First-principles data

When V₆PdAl (Pm3̄) is calculated with r²SCAN, the ħω_p (intraband, unscreened) is 2.34 eV, the energy of the lowest plasmon mode is 17.21 eV, the −Re(ε)/Im(ε) at a wavelength of 633 nm is 0.22, the total solar absorptance of an opaque surface is 35 %, the VLT (10 nm film) is 16 % and the average interband dielectric loss factor ε″ over the 800–2500 nm band is 59.
When YbAu (Pnma) is calculated with r²SCAN, the ħω_p (intraband, unscreened) is 3.25 eV, the smallest principal value of unscreened ħω_p is 2.77 eV, the energy of the lowest plasmon mode is 11.11 eV, the −Re(ε)/Im(ε) at a wavelength of 633 nm is 0.86, the total solar absorptance of an opaque surface is 36 % and the VLT (10 nm film) is 39 %.
When CaLa₅S₆ (C2/m) is calculated with r2SCAN+rVV10, the ħω_p (intraband, unscreened) is 4.02 eV, the smallest principal value of unscreened ħω_p is 3.84 eV, the energy of the lowest plasmon mode is 2.17 eV, the transparency window width above the plasmon energy is 0.00 eV, the −Re(ε)/Im(ε) at a wavelength of 633 nm is 1.1 and the total solar absorptance of an opaque surface is 41 %.
We ran r²SCAN on Co₈IrS₈ (Fm3̄m) and found that its ħω_p (intraband, unscreened) is 2.00 eV, its energy of the lowest plasmon mode is 4.90 eV, its transparency window width above the plasmon energy is 0.00 eV, its total solar absorptance of an opaque surface is 46 %, its VLT (10 nm film) is 18 % and its average interband dielectric loss factor ε″ over the 800–2500 nm band is 30.
When Ce₄O₄S₃ (Pbam) is calculated with r²SCAN, the ħω_p (intraband, unscreened) is 0.43 eV, the smallest principal value of unscreened ħω_p is 0.13 eV, the energy of the lowest plasmon mode is 15.80 eV, the total solar absorptance of an opaque surface is 76 %, the VLT (10 nm film) is 59 % and the energy width ΔE of the hyperbolic window is 0.00 eV.
When YAu₃Zn₉ (C2/m) is calculated with r²SCAN, the ħω_p (intraband, unscreened) is 5.17 eV, the smallest principal value of unscreened ħω_p is 4.70 eV, the energy of the lowest plasmon mode is 11.76 eV, the −Re(ε)/Im(ε) at a wavelength of 633 nm is 1.0, the total solar absorptance of an opaque surface is 27 % and the VLT (10 nm film) is 34 %.
We ran r²SCAN on Nb₂AlB₆ (P6/mmm) and found that its ħω_p (intraband, unscreened) is 5.75 eV, its smallest principal value of unscreened ħω_p is 5.37 eV, its −Re(ε)/Im(ε) at a wavelength of 633 nm is 0.08, its total solar absorptance of an opaque surface is 39 %, its VLT (10 nm film) is 21 % and its energy width ΔE of the hyperbolic window is 0.00 eV.
We ran r²SCAN on In₉Sn₂Bi (P4/mmm) and found that its ħω_p (intraband, unscreened) is 8.24 eV, its smallest principal value of unscreened ħω_p is 8.07 eV, its energy of the lowest plasmon mode is 11.34 eV, its −Re(ε)/Im(ε) at a wavelength of 633 nm is 1.4, its total solar absorptance of an opaque surface is 13 % and its VLT (10 nm film) is 14 %.
When Mg2Ni2Zn (P4/mbm) is calculated with r²SCAN, the ħω_p (intraband, unscreened) is 5.17 eV, the smallest principal value of unscreened ħω_p is 4.49 eV, the energy of the lowest plasmon mode is 12.99 eV, the −Re(ε)/Im(ε) at a wavelength of 633 nm is 0.03, the total solar absorptance of an opaque surface is 38 % and the VLT (10 nm film) is 24 %.
When Mg₄ZrZn₅ (P4/mmm) is calculated with r²SCAN, the ħω_p (intraband, unscreened) is 5.34 eV, the smallest principal value of unscreened ħω_p is 4.10 eV, the energy of the lowest plasmon mode is 13.45 eV, the −Re(ε)/Im(ε) at a wavelength of 633 nm is 0.80, the total solar absorptance of an opaque surface is 24 % and the VLT (10 nm film) is 18 %.
When Y6PdSe2S3 (C2/m) is calculated with r²SCAN, the ħω_p (intraband, unscreened) is 2.74 eV, the smallest principal value of unscreened ħω_p is 2.11 eV, the energy of the lowest plasmon mode is 12.61 eV, the −Re(ε)/Im(ε) at a wavelength of 633 nm is 0.72, the total solar absorptance of an opaque surface is 46 % and the VLT (10 nm film) is 58 %.
We ran r²SCAN on SrRuPdGe₂ (I4̄m2) and found that its ħω_p (intraband, unscreened) is 3.86 eV, its smallest principal value of unscreened ħω_p is 3.49 eV, its energy of the lowest plasmon mode is 14.11 eV, its total solar absorptance of an opaque surface is 49 %, its VLT (10 nm film) is 31 % and its energy width ΔE of the hyperbolic window is 0.00 eV.